substitutional B at a lattice site 2.2 Å below the stepped Rh(211) surface, relaxed B position: off-site / r²SCAN+rVV10 on rescaled rev-vdW-DF2 geometries (remark: the same calculation in rev-vdW-DF2 missed its lab check on pure metals; the slab may have a lower magnetic state) / substitutional incorporation energy (B source: gaseous BH3 minus 3/2 H2, Rh sink: crystalline Rh): -0.74 eV / seg. energy (ref. like site at depth 4.5 Å, negative favors this site): -0.91 eV